{"formula": "AgCuPtF₆ (silver copper platinum fluoride)", "sg": "#102", "xc": "DFT-HSE06", "theoretical band gap Eg [eV]": 1.34}
{"formula": "Ni₃Co₃S₈ (nickel cobalt sulfide)", "sg": "#166", "xc": "DFT-r2SCAN", "ρλ figure of merit along the worst transport axis [×10⁻¹⁶ Ω m²]": 30.4, "degree of transport spin polarisation [%]": -42}
{"formula": "Ni2AuSn2Sb2", "sg": "R-3m", "xc": "DFT-r2SCAN", "absorption cross section per particle volume (C_abs/V) for a small sphere immersed in water, 400 to 700 nm [μm²/μm³]": 12, "absorption cross section per particle volume (C_abs/V) for a small sphere immersed in water, 700 to 1350 nm [μm²/μm³]": 4.3}
{"formula": "ABW-type LiZnAsO₄·H₂O", "xc": "DFT-r2SCAN", "conduction-band effective mass along a [m0]": 0.47, "electron effective mass along [001] [m0]": 0.47, "electron effective mass along [010] [m0]": 0.54}
{"formula": "intermetallic Pd₄Cu₃Ga", "sg": "#139", "xc": "DFT-r2SCAN", "DOS at EF [per eV per atom]": 0.24}
{"formula": "LiCrHfSe₄ (lithium chromium hafnium selenide)", "sg": "#10", "xc": "r²SCAN shifted to the HSE06 gap", "long-wavelength refractive index": 2.97, "ε∞": 8.83, "refractive index at 589 nm": 3.87, "Δn (long-wavelength limit)": 0.524, "refractive-index anisotropy at 589 nm": 1.215, "E_onset (direct absorption, α = 1/μm) [eV]": 1.58}
{"formula": "In₃O₃N", "sg": "#166", "xc": "DFT-r2SCAN", "average In Bader charge [e]": 1.82, "average O Bader charge [e]": -1.31, "average N Bader charge [e]": -1.53}
{"formula": "intermetallic ZrTi₅Sn₃", "sg": "#193", "xc": "DFT-r2SCAN", "average Zr Bader charge [e]": 0.72, "average Ti Bader charge [e]": 0.80, "average Sn Bader charge [e]": -1.58}
{"formula": "Y₃IrO₇ (yttrium iridium oxide)", "sg": "#63", "xc": "DFT-r2SCAN", "average Y Bader charge [e]": 2.25, "average Ir Bader charge [e]": 2.09, "average O Bader charge [e]": -1.27}
{"formula": "TlAsBr₃", "sg": "#12", "xc": "r²SCAN+rVV10", "energy above the convex hull [meV per atom]": 74, "cohesive energy [eV/atom]": 2.54, "D_calc [g/cc]": 4.74, "energy of formation including the spin-orbit interaction [eV/atom]": -0.534}
{"formula": "C₇H₆MnN₄O₂", "sg": "#14", "xc": "r²SCAN+rVV10 shifted to the HSE06 gap", "E_onset (direct absorption, α = 1/μm) [eV]": 3.62, "theoretical absorption edge offset above Eg [eV]": 0.09, "E_onset (direct absorption, α = 10/μm) [eV]": 3.67, "linear absorption coefficient (direct transitions, 589 nm) [per μm]": 0.00, "ideal solar cell efficiency η (thickness L = 0.5 μm, direct absorption) [%]": 0.8}
{"formula": "GdCo₂SiC", "sg": "#63", "xc": "DFT-r2SCAN", "Gd-5d N(EF) per eV per Gd atom": 0.18, "Gd-4f N(EF) per eV per Gd atom": 0.018, "Co-3d N(EF) per eV per Co atom": 0.48, "Si-3p N(EF) per eV per Si atom": 0.12, "C-2p N(EF) per eV per C atom": 0.16}
{"formula": "Ba₂Ga₂Ge₂P", "sg": "#12", "xc": "DFT-r2SCAN", "Vzz at the P nucleus [×10²¹ V/m²]": 8.22, "P-site field-gradient asymmetry parameter": 0.42}
{"formula": "intermetallic YPd₂Zn₅", "sg": "#71", "xc": "DFT-r2SCAN", "color coordinate L*": 89, "a* value": 0.00, "CIELAB b* (+ yellow, − blue)": 14, "C* (CIELAB color)": 14}
{"formula": "Al(OH)₂Cl·2H₂O", "sg": "#15", "xc": "DFT-HSE06", "theoretical band gap Eg [eV]": 7.06}
{"formula": "C₄H₆Cl₂N₂OV", "sg": "#2", "xc": "r²SCAN+rVV10", "V magnetic moment [Bohr magnetons]": 0.66, "O magnetic moment [Bohr magnetons]": -0.12}
{"formula": "Tl₂AgCo₃F₁₂ (thallium silver cobalt fluoride)", "sg": "#166", "xc": "r²SCAN+U", "spin splitting between the valence band edges [eV]": 0.04, "opposite-spin conduction band edge above the CBM [eV]": 0.15}
{"formula": "Li₂BaMnV₂O₈", "sg": "#147", "xc": "r²SCAN+U", "Vzz at the Li nucleus [×10²¹ V/m²]": 0.063, "Li-site field-gradient asymmetry parameter": 0.00, "Li NQCC (absolute value) [MHz]": 0.061, "highest-frequency Li NQR line [MHz]": 0.030, "Vzz at the Ba nucleus [×10²¹ V/m²]": -8.21, "Ba-site field-gradient asymmetry parameter": 0.00}
{"formula": "intermetallic ZrPtAuZn", "sg": "#216", "xc": "DFT-r2SCAN", "absorption cross section per particle volume (C_abs/V) for a small sphere immersed in water, 400 to 700 nm [μm²/μm³]": 22, "absorption cross section per particle volume (C_abs/V) for a small sphere immersed in water, 700 to 1350 nm [μm²/μm³]": 5.4}
{"formula": "intermetallic SmAuAl", "sg": "#62", "xc": "DFT-r2SCAN", "ε″ (interband, 0.5 eV)": 50, "ε″ (interband, 0.75 eV)": 35, "ε″ (interband, 1 eV)": 40, "ε″ (interband, 1.25 eV)": 29, "ε″ (interband, 1.5 eV)": 23, "ε″ (interband, 2 eV)": 16}
{"formula": "intermetallic LaPt₅Ga₂", "sg": "#71", "xc": "DFT-r2SCAN", "color coordinate L*": 81, "a* value": -1, "CIELAB b* (+ yellow, − blue)": 1, "C* (CIELAB color)": 1}
{"formula": "C4H12N6NiS2", "sg": "P21/c", "xc": "r²SCAN+rVV10", "Ni 3d orbital occupancy per atom": 8.7, "band center ε_3d − E_VBM of occupied Ni states [eV]": -1.15, "C 2p orbital occupancy per atom": 2.5, "band center ε_2p − E_VBM of occupied C states [eV]": -6.27, "N 2p orbital occupancy per atom": 3.6, "band center ε_2p − E_VBM of occupied N states [eV]": -5.85}
{"formula": "beta-Ni₂As₂O₇", "xc": "r²SCAN+U shifted to the HSE06 gap", "E_onset (direct absorption, α = 1/μm) [eV]": 4.96, "theoretical absorption edge offset above Eg [eV]": 0.31, "E_onset (direct absorption, α = 10/μm) [eV]": 5.54, "linear absorption coefficient (direct transitions, 589 nm) [per μm]": 0.00, "ideal solar cell efficiency η (thickness L = 0.5 μm, direct absorption) [%]": 0.0}
{"formula": "C₅H₅AgN₂O₂", "sg": "#14", "xc": "r²SCAN+rVV10", "Ag 4d orbital occupancy per atom": 9.8, "band center ε_4d − E_VBM of occupied Ag states [eV]": -1.97, "C 2p orbital occupancy per atom": 2.6, "band center ε_2p − E_VBM of occupied C states [eV]": -5.84, "O 2p orbital occupancy per atom": 4.7, "band center ε_2p − E_VBM of occupied O states [eV]": -3.73}